diamond cubic silicon, (B$_\text{Si}$ + V$_\text{Si}$) complex, charge 0, spin 1/2, about Cs symmetry, nucleus: Si with 3 Si at 2.37 to 2.47 Å, 3.7 Å from the atom with the most spin, mean of 2 alike by hybrid DFT (HSE06) → site spin magnetisation (Voronoi-cell integration) 0.036 electrons, net s-electron spin within the atom's projector augmented-wave sphere 0.005 electrons, spin-up minus spin-down p occupation in the atom's PAW sphere 0.007 electrons, d-projected spin magnetization within the atom's PAW sphere 0.002 electrons